Calculations on trigonal In3ScAl2N6 (P31m) (uniaxial [11-20] strain of -1.6%) with GGA-PBE yield a hole mass (harmonic mean over directions) of 0.517 m_e, an energy relative to the unstrained cell of 1.936 meV/atom and a uniaxial stress, positive in tension of -2.748 GPa.

Calculations on NaLaHf2O6 (Imm2) with GGA-PBEsol (remark: doubtful) yield a hole mass (harmonic mean over directions) of 1.874 m_e.

With GFN1-xTB (tight binding), we obtain for 4H-silicon carbide (P6_3mc) (biaxially strained by -1% in the (10-10) plane) a hole mass (harmonic mean over directions) of 1.049 m_e, an energy relative to the unstrained cell of 3.264 meV/atom and a mean in-plane stress, positive in tension of -4.677 GPa. When unstrained SiC (4H, P63mc) is measured, the hole mass is 1 m_e (density-of-states).

Calculations on tetragonal PZT 50/50 (P4/mmm) (P4/mmm before relaxation) with r²SCAN yield a hole mass (harmonic mean over directions) of 0.472 m_e.

With PW91, we obtain for In2GaAlO6 (P-6m2) (+4.5% shear strain between [0001] and [11-20]) (remark: doubtful) a hole mass (harmonic mean over directions) of 1.737 m_e.

With r²SCAN, we obtain for monoclinic silicon dioxide (Cc) (uniaxial [100] strain of -1.5%) (remark: doubtful) a hole mass (harmonic mean over directions) of 2.161 m_e.

With GGA-PBEsol, we obtain for tetragonal CsRbPb2Br6 (P4/mmm) a hole mass (harmonic mean over directions) of 0.128 m_e.

Calculations on cubic calcium zirconium oxide with WC (remark: doubtful) yield a hole mass (harmonic mean over directions) of 1.266 m_e.

With PBEsol+U, we obtain for wolframite nickel(II) tungstate (uniaxial [001] strain of +0.75%) (remark: doubtful) a hole mass (harmonic mean over directions) of 1.279 m_e.

With GGA-PBE, we obtain for monoclinic LaScAl2O6 (P2_1/c) a hole mass (harmonic mean over directions) of 2.491 m_e, a shear modulus (Hill average) of 44.04 GPa and a Young's modulus (Hill average) of 117.0 GPa.

With r²SCAN, we obtain for rhombohedral TiZrO4 (R-3m) (at 10 GPa) a hole mass (harmonic mean over directions) of 0.729 m_e.

With GGA-PBE, we obtain for monoclinic BiSbSe3 (Cc) (biaxially strained by +2% in the (100) plane) a hole mass (harmonic mean over directions) of 0.755 m_e, an energy relative to the unstrained cell of 2.549 meV/atom and a mean in-plane stress, positive in tension of 0.651 GPa.

With GLLB-SC, we obtain for tetragonal Cs2SrV4O12 (P4/mmm) (uniaxial ε_[001] = +3%, ε_⊥ = 0) (remark: doubtful) a hole mass (harmonic mean over directions) of 3.542 m_e.

Calculations on hexagonal Ca2SbH (P-6m2) (at 6 GPa) with GGA-PBEsol yield a hole mass (harmonic mean over directions) of 0.924 m_e.

Calculations on tetragonal Ge2Si (I-4m2) (+2% (110) biaxial strain, out-of-plane dimension fixed) with rev-vdW-DF2 (remark: doubtful: the gap is so narrow that the bands may be inverted) yield a hole mass (harmonic mean over directions) of 0.042 m_e.

Calculations on trigonal WMoTe4 (P-3m1) (biaxially strained by +0.8% in the (0001) plane) with GGA-PBEsol yield a hole mass (harmonic mean over directions) of 1.281 m_e.